Calculated properties

crystal, symmetry, functional, formation enthalpy [eV atom⁻¹]
BeTe, F-43m, DFT-PBEsol, -0.35